Calculated properties

Compound	Symmetry	Case	Functional	Remark	Result
vanadium on W's site in free-standing monolayer WSi2N4	-	-	rev-vdW-DF2	such values missed their lab check	acceptor ionization energy (0/-) 0.49 eV; E_CBM - E(0/-) 1.59 eV; charge-state transition energy E(0/-1) on the absolute vacuum scale -4.86 eV
Ni_Mo with adjacent adsorbed H in monolayer 2H-MoS2 without substrate	-	-	rev-vdW-DF2	such values missed their lab check	E(+/0) - E_VBM 0.26 eV; donor ionization energy (+/0) 1.47 eV; charge-state transition energy E(+1/0) on the absolute vacuum scale -5.90 eV; acceptor ionization energy (0/-) 1.18 eV; E_CBM - E(0/-) 0.55 eV; charge-state transition energy E(0/-1) on the absolute vacuum scale -4.98 eV
rutile (titanium dioxide)	-	Mo interstitial	G0W0@r2SCAN + r2SCAN relaxation energies	a lower state may be missing; less sure for a partly filled d or f shell; the host's gap is unsure; not converged with the cell's size; not checked against measurements	E(+/0) - E_VBM 2.69 eV
monoclinic zirconia	P2_1/c	Ge–La complex (Ge_Zr–La_Zr), in its lowest form at each charge	DD-r2SCAN	the pair may not be bound; its two charges lie on unlike sites or axes; not checked against measurements	E(-/3-) - E_VBM 4.72 eV; pressure coefficient of the (-1/-3) transition level relative to the valence band maximum 65 meV/GPa; pressure coefficient of the energy separation from the (-1/-3) level up to the CBM -63 meV/GPa
B-site Hf substitutional in a freestanding hexagonal BN sheet	-	-	dielectric-dependent range-separated hybrid r2SCAN	such values missed their lab check	E(+/0) - E_VBM 3.06 eV; charge-state transition energy E(+1/0) on the absolute vacuum scale -4.79 eV
ordered Hf0.5Zr0.5O2	Cmmm	Mn-on-Zr substitution	HSE06	less sure for a partly filled d or f shell; a charge may not be stable; the carriers may be the host's own; the host's gap may be too narrow; this method missed its lab check	E(3+/2+) - E_VBM 0.08 eV; E_CBM - E(3+/2+) 5.28 eV; E(2+/+) - E_VBM 0.13 eV; E_CBM - E(2+/+) 5.23 eV
hexagonal molybdenum disilicide	-	Au interstitial	r2SCAN with HSE06 band edges	an unsure finite-size correction; a lower state may be missing; spin-orbit coupling matters here, and is left out; less sure for a partly filled d or f shell; a charge may not be stable; this method missed its lab check	E(+/-) - E_VBM 0.46 eV; E_CBM - E(+/-) 0.08 eV
ordered Mg0.125Zn0.875Se	F-43m	Re-on-Zn substitution, an ordered alloy, on the 4b site with 4 Se neighbours at a mean 2.47 Å	DD-RSH-CAM	spin-orbit coupling matters here, and is left out; less sure for a partly filled d or f shell; a charge may not be stable	E(3+/2+) - E_VBM 0.27 eV; E_CBM - E(3+/2+) 2.93 eV
ordered In0.5Al0.5P	P-4m2	Li-on-In substitution	HSE06	may be too deep	acceptor ionization energy (0/-) 0.27 eV; E_CBM - E(0/-) 1.99 eV; E(-/2-) - E_VBM 0.60 eV; E_CBM - E(-/2-) 1.67 eV
monoclinic HfO2	P21/c	Sr on Hf's site next to interstitial Li, net spin 0 μB at charge +1 and 1 μB at charge 0	r²SCAN	one charge is never the lowest (negative U); this method missed its lab check	E(+/0) - E_VBM 0.32 eV; donor ionization energy (+/0) 4.26 eV
rhombohedral perovskite lanthanum aluminate	-	Ca–F complex (Ca_La–F_O), in its lowest form at each charge	DD-r2SCAN	not checked against measurements	E(+/0) - E_VBM 0.54 eV
Nb adatom on a freestanding 2H-WSe2 monolayer	-	-	rev-vdW-DF2	the same atoms are lower as another defect; such values missed their lab check	acceptor ionization energy (0/-) 1.14 eV; E_CBM - E(0/-) 0.46 eV; charge-state transition energy E(0/-1) on the absolute vacuum scale -4.18 eV
AlN (aluminum nitride)	-	Y–N complex (Y_Al–N_i), in its lowest form at each charge	DD-r2SCAN	not checked against measurements	acceptor ionization energy (0/-) 3.13 eV; pressure coefficient of the (0/-1) transition level relative to the valence band maximum 4 meV/GPa; pressure coefficient of the energy separation from the (0/-1) level up to the CBM 40 meV/GPa
beta-silicon nitride	P6_3/m	C–Ge complex (C_Si–Ge_Si), in its lowest form at each charge	HSE06	its two charges lie on unlike sites or axes; not checked against measurements	acceptor ionization energy (0/-) 4.16 eV; pressure coefficient of the (0/-1) transition level relative to the valence band maximum 46 meV/GPa; pressure coefficient of the energy separation from the (0/-1) level up to the CBM -32 meV/GPa
substitutional defect S_Te in an unsupported GaTe sheet one monolayer thick	-	-	HSE06	the defect holds the carrier little better than the perfect sheet does; such values missed their lab check	E(+/0) - E_VBM -0.29 eV; donor ionization energy (+/0) 2.47 eV; charge-state transition energy E(+1/0) on the absolute vacuum scale -6.02 eV
MgO (magnesium oxide)	-	vanadium-on-Mg substitution, net spin 1 μB at charge +2 and 2 μB at charge +1	HISS	this method missed its lab check	E(2+/+) - E_VBM 2.00 eV; E_CBM - E(2+/+) 5.81 eV